r²SCAN+rVV10 run on polar orthorhombic Hf₀.₅Zr₀.₅O₂ (S.G. 29, Pca21), 1.56% O site vacancies, uncompensated, (001) film, biaxial strain ε = -2%, one Hf₁₆Zr₁₆O₆₃ quasirandom cell, lowest-lying unconstrained +P to −P path found, 32 f.u. (remark: not checked against measurements; the path passes a structure below both polar states; a path that begins at a vacancy wasn't tried) finished: ferroelectric switching barrier = 32.1 meV per formula unit
r²SCAN+rVV10 run on aniline adsorbed on amorphous Si2N2O with 1.7 NH2, 3.4 OH and 3.4 NH per nm², molecularly adsorbed at 0.85 per nm² (remark: one small patch, and a learned potential made the glass; the surface is metastable, as it has a lower form) finished: surface deformation energy = 0.25 eV, adsorbate contribution to the deformation energy = 0.03 eV, E_int between the deformed adsorbate and surface = -1.11 eV, Ec^nl contribution to E_ads = -0.25 eV